Calculated properties

Y2NiCu in P2_1/m; DFT (r2SCAN); hyperbolic window width: 0.00 eV; mean imaginary dielectric constant ε₂ due to interband transitions at wavelengths of 800 to 2500 nm: 37